Computed values

dissociative electron attachment to gas-phase NiI(NH₂) yielding Ni(NH₂)⁻ + I by ωB97M-V//ωB97X-D3(BJ) (remark: not checked against measurements; a ground state's spin is unsure) -> thermochemical threshold Eth(0 K) 2.21 eV
CH₃CHC/Ru(0001) adsorption system by optB88-vdW//rev-vdW-DF2 (remark: the same calculation in rev-vdW-DF2 missed its lab check) -> E_f (vs. CH₄(g), H₂(g)) 1.80 eV
W impurity at the Σ9 (221)[11̄0] symmetric tilt grain boundary in face-centered cubic Rh, 0.87 nm² per solute atom by DFT-PBEsol (remark: the same calculation in r2SCAN missed its lab check) -> solute binding energy at the most stable site relative to a substitutional site in bulk Rh, negative if bound -0.17 eV
pristine Pt(111), one impact of a neutral 14.3 eV Xe atom, projectile launched 45° from the normal, aimed to miss one top-layer platinum atom by 1.61 Å and another by 1.20 Å, 0 K substrate, depths taken from the highest host atom, negative above it by r2SCAN molecular dynamics (remark: one trajectory, not a mean) -> PE gain (t = 320.8 fs) 1.97 eV
antipolar Pbca HfO₂ (211) slab in vacuum (5 cation layers), top and bottom surfaces each with 4 H₂O added per 89 Å², Miller indices of the 10.0 × 5.2 × 5.0 Å cell by one-shot HSE06 on r2SCAN+rVV10 orbitals and geometries (remark: not checked against measurements; sensitive to the arrangement of H; the k-mesh can miss a band edge) -> depth of the valence band maximum below the higher of the two surface vacuum levels 7.41 eV, ionization energy (IE) on the side with the lower vacuum energy 7.20 eV, electron affinity (EA) at the higher-vacuum-level face 1.38 eV, electron affinity of the surface with the lower vacuum level 1.17 eV, theoretical E_gap (counting any surface states) 6.03 eV
isolated system of one neutral zirconium atom and one neutral gold atom, lowest electronic state found, unrestricted calculation by scalar-relativistic r2SCAN -> number of unpaired electrons (nα − nβ) at r = 1.4 Å 3, number of unpaired electrons (nα − nβ) at r = 1.5 Å 3, number of unpaired electrons (nα − nβ) at r = 1.6 Å 3, number of unpaired electrons (nα − nβ) at r = 1.8 Å 3, number of unpaired electrons (nα − nβ) at r = 2 Å 3, number of unpaired electrons (nα − nβ) at r = 2.2 Å 3
an adatom of Cr on free-standing monolayer 2H-MoS2 by r2SCAN+rVV10 (remark: not checked against measurements) -> E_form (neutral, bcc Cr reference) 2.36 eV
Mo(allyl)(g) + e⁻ → Mo(g) + allyl⁻(g) by B2GP-PLYP-D3(BJ)//ωB97X-D3(BJ) (remark: not checked against measurements) -> thermochemical threshold Eth(0 K) 1.54 eV
Si–O bond cleavage in Si(OSiH₃)₂F-OSiH₃ (a cluster model of SiO₂) by H₂PO₄⁻ in aqueous solution, associative attack at 1 molar etchant, with 3 more water molecules included explicitly by ωB97M-V/SMD//B3LYP-D4 (remark: this method missed its lab check) -> G_rel of the reactant complex (RC) at 25 °C, with the infinitely separated reactants set to zero 31.5 kJ/mol, Gibbs free energy of the intermediate (adduct) relative to the separated reactants at 25 °C 17.3 kJ/mol, free energy of the second transition state (Si–O bond breaking and hydrogen transfer) with respect to the isolated reactants at 25 °C 42.5 kJ/mol, Gibbs free energy change from the separated reactants to the product complex at 25 °C 21.7 kJ/mol
NiAl (nickel monoaluminide) (space group Pm3̄m), free-standing (100) nanofilm (thickness 0.72 nm), 5 atomic layers, Al-terminated on both sides, ordered O adlayer of 6.1 atoms/nm² on the top surface by DFT-r2SCAN (remark: this method missed its lab check on elements' work functions) -> WF (avg. of top and bottom faces) 4.70 eV
polar Pca2₁ orthorhombic Hf₀.₇₅Zr₀.₂₅O₂, no applied stress, random alloy modelled by one Hf₂₄Zr₈O₆₄ SQS, single-domain, axis convention: 1 the longest axis, 3 parallel to P on the fluorite-referenced branch by DFT-r2SCAN (remark: not checked against measurements) -> elastic constant C44 95 GPa, elastic constant C55 92 GPa, elastic constant C66 134 GPa
[In(C₄H₄O₆)(H₂O)₄]+ in aqueous media, octahedral, singlet, ligand bound by 1 alcohol O and 1 carboxyl O, protonated at alcohol O and carboxyl O; ligand, in any protonation state: L-tartrate by ωB97M-V/SMD//B3LYP-D4 with 12 explicit outer waters -> total IAO charge on the outer water molecules 0.33 e
4H-silicon carbide, vacancy on the Si sublattice (VSi), 4H polytype, charge -1, spin 3/2, on the hexagonal site of Si, about C3v symmetry, nucleus: C with 3 Si at 1.83 Å, with the most spin, mean of 4 alike by DFT-HSE06 -> smallest-magnitude principal component of the carbon-13 HFC tensor 27.8 MHz, ¹³C hyperfine principal value A2 (intermediate in magnitude) 27.9 MHz, principal ¹³C hyperfine coupling constant of largest magnitude 80.2 MHz, part of the ¹³C hyperfine constant a_iso due to core-electron spin polarization -20.0 MHz
amorphous 2:3:1 indium-gallium-zinc oxide, O atom (bonded to 1 In and 2 Ga; 3.56 Å from the defect) at interstitial H (charge -1; as a hydroxyl; nearest metals Ga at 2.5 Å, Ga at 2.7 Å, In at 2.8 Å, In at 3.0 Å and Ga at 3.2 Å) by DFT-r2SCAN (remark: such values missed their lab check; a learned potential made the glass; it may ionize in a larger cell; metals trap two of the electrons, and in HSE06 such forms are almost never as stable as charge +1) -> NQCC C_Q for ¹⁷O 5.22 MHz, quadrupole asymmetry parameter η 0.40
rs-MgO (16-f.u. supercell, 4 Mg replaced with Be), one quasi-random cell, (001) film clamped to the lattice of TiN, space group P1, pseudocubic axes a ≤ b by DFT (LDA) (remark: not checked against measurements; includes local shifts around the defects) -> mean Mg polar displacement along the a axis 0.050 Å, mean polar displacement Δ_Mg along b 0.054 Å, c component of the average Mg polar displacement 0.063 Å, ionic polarisation using formal charges 51.0 μC cm⁻²
the reaction RhH(PF3)2* → Rh(PF3)2* + H* on Al/Rh-terminated RhAl(110) by RPBE//rev-vdW-DF2 (remark: this method puts whole depositions too far uphill) -> ΔE_rxn (species adsorbed separately) -0.22 eV